Calculated properties

| crystal | symmetry | case | functional | result |
|---|---|---|---|---|
| Sr2Cu3NiAs4 | P-4m2 | neutral Ni-on-Cu antisite (4-fold site), 30-atom cell, from the pure elements | r²SCAN+rVV10 | defect formation energy -0.14 eV |
| MgZr₂Al | I4/mmm, No. 139 | neutral interstitial H, 32-site supercell | r2SCAN | largest shift of a host atom 0.094 Å |